Calculated properties

LaRhAl in Pnma by r²SCAN -> La 5d partial density of states at the Fermi level per eV per La atom 0.69, La 4f partial density of states at the Fermi level per eV per La atom 0.080, Rh 4d partial density of states at the Fermi level per eV per Rh atom 0.33, Al 3p partial density of states at the Fermi level per eV per Al atom 0.50
YPo in Fm-3m by r2SCAN+rVV10 -> Y 4d partial density of states at the Fermi level per eV per Y atom 1.11, Po 6p partial density of states at the Fermi level per eV per Po atom 0.081
AgAu5Zn3 in P63/mcm by r²SCAN -> Ag 4d partial density of states at the Fermi level per eV per Ag atom 0.040, Au 5d partial density of states at the Fermi level per eV per Au atom 0.067, Zn 3d partial density of states at the Fermi level per eV per Zn atom 0.005
Ru2Sn3 in No. 54 by r²SCAN -> Ru 4d partial density of states at the Fermi level per eV per Ru atom 0.070, Sn 5s partial density of states at the Fermi level per eV per Sn atom 0.003, Sn 5p partial density of states at the Fermi level per eV per Sn atom 0.010
BaCoPuS3 in No. 63 by r²SCAN -> Ba 5d partial density of states at the Fermi level per eV per Ba atom 0.040, Co 3d partial density of states at the Fermi level per eV per Co atom 0.65, Pu 6d partial density of states at the Fermi level per eV per Pu atom 0.13, Pu 5f partial density of states at the Fermi level per eV per Pu atom 0.54, S 3p partial density of states at the Fermi level per eV per S atom 0.032
W6B4C in No. 55 by r²SCAN -> W 5d partial density of states at the Fermi level per eV per W atom 0.45, B 2p partial density of states at the Fermi level per eV per B atom 0.065, C 2p partial density of states at the Fermi level per eV per C atom 0.056
CmTa2O7 in No. 12 by r²SCAN -> Cm 6d PDOS at EF (states/eV/Cm atom) 0.019, Cm 5f PDOS at EF (states/eV/Cm atom) 0.52, Ta 5d partial density of states at the Fermi level per eV per Ta atom 0.019, O 2p partial density of states at the Fermi level per eV per O atom 0.18
NbNi2B2 in No. 36 by r²SCAN -> Nb 4d partial density of states at the Fermi level per eV per Nb atom 0.84, Ni 3d partial density of states at the Fermi level per eV per Ni atom 0.62, B 2p partial density of states at the Fermi level per eV per B atom 0.19
ScNb3Ru4 in No. 47 by r²SCAN -> Sc 3d partial density of states at the Fermi level per eV per Sc atom 0.18, Nb 4d partial density of states at the Fermi level per eV per Nb atom 1.03, Ru 4d partial density of states at the Fermi level per eV per Ru atom 0.77
Zr4Ir7Si6 in Im-3m by r²SCAN -> Zr 4d partial density of states at the Fermi level per eV per Zr atom 0.35, Ir 5d partial density of states at the Fermi level per eV per Ir atom 0.20, Si 3p partial density of states at the Fermi level per eV per Si atom 0.078
Y7Ir2Se2 in No. 44 by r²SCAN -> Y 4d partial density of states at the Fermi level per eV per Y atom 0.66, Ir 5d partial density of states at the Fermi level per eV per Ir atom 0.20, Se 4p partial density of states at the Fermi level per eV per Se atom 0.030
Li2CrUSe4 in No. 10 by r²SCAN -> Cr 3d partial density of states at the Fermi level per eV per Cr atom 0.42, U 6d partial density of states at the Fermi level per eV per U atom 0.080, U 5f partial density of states at the Fermi level per eV per U atom 1.10, Se 4p partial density of states at the Fermi level per eV per Se atom 0.087
BaAg2CrSe4 in No. 23 by r2SCAN+rVV10 -> Ag 4d partial density of states at the Fermi level per eV per Ag atom 0.025, Ba 5d partial density of states at the Fermi level per eV per Ba atom 0.038, Cr 3d partial density of states at the Fermi level per eV per Cr atom 0.50, Se 4p partial density of states at the Fermi level per eV per Se atom 0.13
Ba2Pt5P in No. 107 by r²SCAN -> Ba 5d partial density of states at the Fermi level per eV per Ba atom 0.089, Pt 5d partial density of states at the Fermi level per eV per Pt atom 0.18, P 3p partial density of states at the Fermi level per eV per P atom 0.14
La2AuAl3 in No. 194 by r²SCAN -> La 5d partial density of states at the Fermi level per eV per La atom 0.65, La 4f partial density of states at the Fermi level per eV per La atom 0.074, Au 5d partial density of states at the Fermi level per eV per Au atom 0.095, Al 3p partial density of states at the Fermi level per eV per Al atom 0.23
Bi2Sb3 in Cm by r2SCAN+rVV10 -> Bi 6s partial density of states at the Fermi level per eV per Bi atom 0.005, Bi 6p partial density of states at the Fermi level per eV per Bi atom 0.017, Sb 5s partial density of states at the Fermi level per eV per Sb atom 0.004, Sb 5p partial density of states at the Fermi level per eV per Sb atom 0.029
Li3SmBi2 in No. 164 by r²SCAN -> Sm 5d partial density of states at the Fermi level per eV per Sm atom 0.10, Bi 6s partial density of states at the Fermi level per eV per Bi atom 0.00, Bi 6p partial density of states at the Fermi level per eV per Bi atom 0.017
YZr2Al6 in No. 191 by r²SCAN -> Y 4d partial density of states at the Fermi level per eV per Y atom 0.41, Zr 4d partial density of states at the Fermi level per eV per Zr atom 0.73, Al 3p partial density of states at the Fermi level per eV per Al atom 0.12
HfZrSnN in No. 187 by r²SCAN -> Hf 5d partial density of states at the Fermi level per eV per Hf atom 0.57, Zr 4d partial density of states at the Fermi level per eV per Zr atom 0.64, Sn 5s partial density of states at the Fermi level per eV per Sn atom 0.037, Sn 5p partial density of states at the Fermi level per eV per Sn atom 0.20, N 2p partial density of states at the Fermi level per eV per N atom 0.097
LaPdHg in No. 189 by r²SCAN -> La 5d partial density of states at the Fermi level per eV per La atom 1.10, La 4f partial density of states at the Fermi level per eV per La atom 0.15, Pd 4d partial density of states at the Fermi level per eV per Pd atom 0.13, Hg 5d partial density of states at the Fermi level per eV per Hg atom 0.019
Ta2W2Ru in No. 139 by r²SCAN -> Ta 5d partial density of states at the Fermi level per eV per Ta atom 0.65, W 5d partial density of states at the Fermi level per eV per W atom 0.35, Ru 4d partial density of states at the Fermi level per eV per Ru atom 0.99
MgVB3 in No. 63 by r²SCAN -> V 3d partial density of states at the Fermi level per eV per V atom 0.54, B 2p partial density of states at the Fermi level per eV per B atom 0.052
LaYIn in No. 194 by r²SCAN -> La 5d partial density of states at the Fermi level per eV per La atom 1.13, La 4f partial density of states at the Fermi level per eV per La atom 0.14, Y 4d partial density of states at the Fermi level per eV per Y atom 0.98, In 5s partial density of states at the Fermi level per eV per In atom 0.020, In 5p partial density of states at the Fermi level per eV per In atom 0.42
Ca2IrZn3 in No. 166 by r²SCAN -> Ca 3d partial density of states at the Fermi level per eV per Ca atom 0.67, Ir 5d partial density of states at the Fermi level per eV per Ir atom 0.59, Zn 3d partial density of states at the Fermi level per eV per Zn atom 0.011
Ra2EuB6O12 in No. 148 by r²SCAN -> Ra 6d partial density of states at the Fermi level per eV per Ra atom 0.002, Eu 5d partial density of states at the Fermi level per eV per Eu atom 0.001, Eu 4f partial density of states at the Fermi level per eV per Eu atom 0.94, B 2p partial density of states at the Fermi level per eV per B atom 0.001, O 2p partial density of states at the Fermi level per eV per O atom 0.001
Y8Sb4AsSe3 in No. 166 by r2SCAN+rVV10 -> Y 4d partial density of states at the Fermi level per eV per Y atom 0.53, Sb 5s partial density of states at the Fermi level per eV per Sb atom 0.004, Sb 5p partial density of states at the Fermi level per eV per Sb atom 0.11, As 4s partial density of states at the Fermi level per eV per As atom 0.004, As 4p partial density of states at the Fermi level per eV per As atom 0.073, Se 4p partial density of states at the Fermi level per eV per Se atom 0.063
Sr2LaAu6 in No. 191 by r²SCAN -> Sr 4d partial density of states at the Fermi level per eV per Sr atom 0.44, La 5d partial density of states at the Fermi level per eV per La atom 1.14, La 4f partial density of states at the Fermi level per eV per La atom 0.16, Au 5d partial density of states at the Fermi level per eV per Au atom 0.049
Eu3Al2P4 in No. 15 by r²SCAN -> Eu 5d partial density of states at the Fermi level per eV per Eu atom 0.048, Eu 4f partial density of states at the Fermi level per eV per Eu atom 0.13, Al 3p partial density of states at the Fermi level per eV per Al atom 0.008, P 3p partial density of states at the Fermi level per eV per P atom 0.012
Na3CrV3S8 in No. 160 by r²SCAN -> Cr 3d partial density of states at the Fermi level per eV per Cr atom 0.069, V 3d partial density of states at the Fermi level per eV per V atom 0.82, S 3p partial density of states at the Fermi level per eV per S atom 0.11
Ag2SnAsS4 in P1 by r²SCAN -> Ag 4d partial density of states at the Fermi level per eV per Ag atom 0.24, Sn 5s partial density of states at the Fermi level per eV per Sn atom 0.65, Sn 5p partial density of states at the Fermi level per eV per Sn atom 0.26, As 4s partial density of states at the Fermi level per eV per As atom 0.083, As 4p partial density of states at the Fermi level per eV per As atom 0.23, S 3p partial density of states at the Fermi level per eV per S atom 0.62
La6SnGe2Te3 in No. 12 by r2SCAN+rVV10 -> Te 5s partial density of states at the Fermi level per eV per Te atom 0.00, Te 5p partial density of states at the Fermi level per eV per Te atom 0.035
Ta5Fe4P4 in No. 87 by r²SCAN -> Ta 5d partial density of states at the Fermi level per eV per Ta atom 0.40, Fe 3d partial density of states at the Fermi level per eV per Fe atom 0.90, P 3p partial density of states at the Fermi level per eV per P atom 0.066